DFT results

According to transition-state theory on optB88-vdW//r²SCAN+rVV10 (no better than guessing on published processes), the initial uptake of trichloro(cyclopentadienyl)hafnium with no inhibitor on amorphous WO3 (a proxy for native W oxide) versus amorphous SiO2 at OH surface densities of 4.1 and 4.1 nm⁻² respectively (precursor at 10 Pa) (remark: r2SCAN+rVV10 missed its lab check on sticking probabilities; first steps on ideal surfaces, not a film's selectivity; one patch of a glass that a learned potential made; the slab has a lower form; this approach missed its lab check on selectivity; uptake on SiO2 may be too low) has a log₁₀ of the uptake selectivity ratio, oxidized W over SiO2, at 150 °C of 0.1, a log₁₀ of the uptake selectivity ratio, oxidized W over SiO2, at 250 °C of 0.3 and a log₁₀ of the uptake selectivity ratio, oxidized W over SiO2, at 350 °C of 0.2.